DFT results

At the HSE06 hybrid DFT level, the (100) surface of BaMgPt2Al (I-4m2) (4.3 Å film) shows a theoretical band gap of 0.00 eV. At the r²SCAN+SOC level, the (11-20) surface of BaCa2Zn2Ga2 (R-3m) (11.4 Å film) shows a theoretical band gap of 0.00 eV. According to MS-PBEl, a (101) film of Sc3PdGa2 (about 9 Å thick ({310} on the underlying cubic axes), with Pb for the outermost Ga) has a theoretical band gap of 0.00 eV. At the DFT-LDA level, orthorhombic TiTe (Pnma) shows a theoretical band gap of 0.00 eV.